Computed values

With TM, we obtain for He<sub>i</sub> (q = 0) in RuNi<sub>2</sub>CaO<sub>6</sub> [R3, #146] (cell size N<sub>atoms</sub> = 40) (remark: doubtful: the cells may be in different spin or electronic states, so their differences needn't come from the stated change) a near-Fermi-level density of states (DOS, window half-width ≈ 0.4 eV) of 0.391 states/eV per atom, a spin polarization near the Fermi level of -8.55 % and a net spin magnetization integrated over the cell of 18.17 μB.
With HSE06, we obtain for Mo<sub>Bi</sub> in Bi<sub>3</sub>La<sub>8</sub>Te<sub>4</sub>Se [R-3m, #166] (1 of 6 replaced) a substitution energy E<sub>sub</sub> of 4.27 eV.
With PBEsol, we obtain for the AuRbC<sub>2</sub>(110) surface [P4/mmm, #123] (slab thickness = 12.6 Å) a γ<sub>surf</sub> of 0.13 J/m2.
Calculations on Mn<sub>Co</sub> in CoIr<sub>2</sub> [C2/m, #12] (Mn doping level: 25%) with r²SCAN yield a near-Fermi-level density of states (DOS, window half-width ≈ 0.4 eV) of 0.982 states/eV per atom, a spin polarization near the Fermi level of 1.50 %, a net spin magnetization integrated over the cell of 9.858 μB and a max. atomic spin moment m<sub>s</sub> of 3.524 μB.